DFT results

Q: What does BLYP give for Pb₂SSe [#123]?
A: The energy relative to the R3̄m phase is 10.10 meV atom⁻¹.

Task: estimate the EAM (force field) result for Ni₃Cu [#139].
Answer: energy relative to the R3̄m phase -13.65 meV atom⁻¹

Task: estimate the vdW-DF-cx result for HfZrO4 [P21/c] (remark: doubtful: it includes the strain energy of another functional's geometry).
Answer: energy relative to the R3̄m phase 16.82 meV atom⁻¹

Task: estimate the RPBE+D3 result for Mg3ZnO4 [Pm-3m].
Answer: energy relative to the R3̄m phase 0.12 meV atom⁻¹